1. Ga3N2As (R32, no. 155): rVV10 K0 39 GPa
2. Au3Co (I4/mmm, no. 139): DFT (LDA) (remark: not the ground state) K0 197 GPa
3. YPo (P6_3/mmc, no. 194): N12 K0 55 GPa
4. NbLuSr2O6 (C2/m, no. 12): DFT-PBEsol K0 152 GPa